We ran DFT-LDA on MoAl (space group R-3m) and found that its atomic volume is 15 A^3/atom.
We ran GGA-PBE on ZrHfSi2 (space group Pmmn) (using the ZrTiSi2 cell parameters) and found that its mean NN distance is 2.639 angstrom and its average nearest-neighbor distance at the 6-coordinate Hf site is 2.693 angstrom.
We ran GGA-PBE on KRbH2O2 (space group Amm2) (at 6 gigapascals) and found that its cell length a is 3.857 angstrom, its length of lattice vector b is 3.967 angstrom, its lattice parameter c is 10.76 angstrom, its ρ_calc is 3.200 g/cc, its mean NN distance is 1.514 angstrom and its average nearest-neighbor distance at the 10-coordinate Rb site is 2.821 angstrom.
We ran GGA-PBEsol on Mn3Ni3AsP2 (space group P-6) (under biaxial strain of +1.2% in the (0001) plane) and found that its out-of-plane strain normal to (0001) is -1.370 %.